Simulation summary

BiSb2Te (R-3m, no. 166) was studied in r2SCAN meta-GGA, where its energy of formation equals 0.07 eV/atom.
Within r²SCAN+rVV10, Cs2Na2BaSb2 (R-3m) is found to have an energy of formation of -0.76 eV/atom.